Simulation summary

With AM05, we obtain for monoclinic CuFeHf<sub>4</sub>P<sub>2</sub> [Pm, monoclinic] (+3% strain along [001], no Poisson relaxation) an electronic density of states near the Fermi level (within about 0.2 eV) of 0.633 states/eV per atom.

Calculations on tetragonal Pt<sub>5</sub>V<sub>3</sub> [P4/mmm, tetragonal] with vdW-DF3-opt1 yield an electronic density of states near the Fermi level (within about 0.2 eV) of 0.793 states/eV per atom.